{"formula": "tetragonal KReCl6", "sg": "P4_2/m", "xc": "PBE", "largest atomic moment [μB]": 1.15, "magnetisation [T]": 0.10, "size of the spin polarisation at Fermi level [%]": 100, "lead of parallel spins over the best other order [meV per magnetic atom]": 9}
{"formula": "tetragonal FeV2O6", "sg": "P4_2/mnm", "xc": "r2SCAN", "largest atomic moment [μB]": 3.76, "magnetisation [T]": 0.53, "size of the spin polarisation at Fermi level [%]": 100, "lead of parallel spins over the best other order [meV per magnetic atom]": -32.7}
{"formula": "orthorhombic PdIrF7", "sg": "Imma", "xc": "PBE", "largest atomic moment [μB]": 0.88, "magnetisation [T]": 0.00, "size of the spin polarisation at Fermi level [%]": 100, "lead of parallel spins over the best other order [meV per magnetic atom]": -10}
{"formula": "Sc2MnH6", "sg": "Fm-3m", "xc": "r2SCAN", "largest atomic moment [μB]": 0.24, "magnetisation [T]": 0.11, "size of the spin polarisation at Fermi level [%]": 59, "lead of parallel spins over the best other order [meV per magnetic atom]": 25.1}